Simulation summary

A Li atom occupying an Ag lattice site (Li(Ag)) in Zn4Cu5Ag (P4/mmm) (1 out of 4) was studied in r2SCAN, where its relative change in volume per atom equals -0.528 %. Ir2CaSiGe (P4/nmm) was studied in PBEsol, where its volume per atom equals 17.1 Å³/atom. Within HSE06, neutral antisite Al on the Ga sublattice (Al(Ga)) (site 2 of 3) in AlGa2Sb3 (Pmm2) (24-site supercell, all Δμ = 0 relative to the elemental phases) (remark: doubtful: it includes the strain energy of another functional's geometry) is found to have a formation energy E_f of -0.06 eV. A 2D sheet of GaNi3Te2 (P6_3/mmc) (4 monolayers) was studied in LDA, where its workfunction equals 4.36 eV.